Calculated properties

| crystal | symmetry | case | functional | remark | result |
|---|---|---|---|---|---|
| 4H-SiC | #186 | complex of an oxygen substitutional on carbon and a scandium substitutional on silicon, 4H polytype, charge 0, spin 1/2, on the hexagonal site of C and the quasi-cubic site of Si, about C1 symmetry, nucleus: C with 4 Si at 1.86 to 1.89 Å, 1.86 Å from the atom with the most spin, the lower in isotropic coupling's size of 2 such | r²SCAN on HSE06 geometries | in a test radical the isotropic part was over 25% off the all-electron value | isotropic ¹³C hyperfine coupling a 26.3 MHz; axial ¹³C hyperfine coupling b (A∥ = a + 2b) 5.35 MHz |
| C | Fd-3m | Mg on C's site next to S on C's site, charge +1, spin 1/2, about C3v symmetry, nucleus: C with 4 C at 1.51 to 1.55 Å, 2.31 Å from the atom with the most spin, mean of 6 alike | hybrid DFT (HSE06) | - | isotropic ¹³C hyperfine coupling a 8.23 MHz; axial ¹³C hyperfine coupling b (A∥ = a + 2b) 1.39 MHz; net spin on the atom (in its Voronoi cell) 0.010 electrons; net s spin on the atom (in its PAW sphere) 0.001 electrons; net p spin on the atom (in its PAW sphere) 0.007 electrons |